{"compound": "GaVO4", "space_group": "C2/m", "system": "interstitial Ga, in the growth that favours it most", "method": "r²SCAN with HSE06 band edges", "formation energy with Fermi level in mid gap [eV]": 1.42}
{"compound": "stibnite-type BiSbSe3", "system": "antimony-site tellurium (Te_Sb)", "method": "HSE06 hybrid DFT", "transition level above valence band (+1/-1) [eV]": 1.17, "transition level below conduction band (+1/-1) [eV]": 0.16}
{"compound": "Ba5Si2N6", "space_group": "P212121, orthorhombic", "system": "(021)-oriented surface, top layer 2 Ba, then Ba, N, N and 2 Ba, from the bulk band edges", "method": "HSE06 hybrid DFT", "ionization energy [eV]": 2.34}
{"compound": "Be0.375Zn0.625SiN2", "space_group": "Pna21", "system": "random alloy", "method": "HSE06 hybrid DFT", "theoretical band gap [eV]": 5.68}
{"compound": "zinc-blende SiGe", "space_group": "F-43m, cubic", "system": "complex formed by germanium-site phosphorus and silicon-site carbon (P_Ge–C_Si), an ordered alloy", "method": "HSE06 hybrid DFT", "remark": "C_Si–P_Ge(+1) can rearrange into a lower defect; C_Si–P_Ge(0) can rearrange into a lower defect", "transition level above valence band (+1/0) [eV]": 0.61, "transition level below conduction band (+1/0) [eV]": 0.49}
{"compound": "orthorhombic calcium zirconate", "system": "neutral vacant zirconium site (Va_Zr), Zr-rich", "method": "r2SCAN meta-GGA", "change of net moment [μB]": 0.0}
{"compound": "Ge2ON2", "space_group": "Cmc21, orthorhombic", "system": "vacant germanium site (Va_Ge)", "method": "r²SCAN with HSE06 band edges", "remark": "further charges may be stable", "transition level above valence band (+2/+1) [eV]": 1.18, "transition level below conduction band (+2/+1) [eV]": 3.25, "transition level above valence band (+1/0) [eV]": 1.52, "transition level below conduction band (+1/0) [eV]": 2.91, "transition level above valence band (0/-2) [eV]": 3.32, "transition level below conduction band (0/-2) [eV]": 1.12}
{"compound": "iron(II) perrhenate", "space_group": "C2/m, monoclinic", "method": "r²SCAN+U+rVV10", "energy above hull [meV/atom]": 0.0, "density [g/cm³]": 5.82, "formation energy with spin-orbit coupling [eV/atom]": -1.759}
{"compound": "Nb3B2", "space_group": "P4/mbm, tetragonal", "system": "(001)-oriented surface, top layer NbB2, then 2 Nb", "method": "r2SCAN meta-GGA", "work function [eV]": 3.73, "lab value": "Nb3B2 (P4/mbm): work function 3.3 eV (thermionic emission)"}
{"compound": "cadmium germanium nitride", "space_group": "Pna21, orthorhombic", "system": "vacant cadmium site (Va_Cd), in equilibrium with the phases into which the crystal would decompose", "method": "r²SCAN with HSE06 band edges", "formation energy with Fermi level in mid gap [eV]": 4.35}
{"compound": "GaN1−xPx (x = 0.077)", "space_group": "F-43m, cubic", "system": "randomly mixed alloy", "method": "r2SCAN meta-GGA", "volume [Å³/atom]": 11.9}
{"compound": "ZnTe1−xSx (x = 0.622)", "space_group": "F-43m, cubic", "system": "randomly mixed alloy", "method": "r²SCAN+rVV10", "formation energy [eV/atom]": -0.76}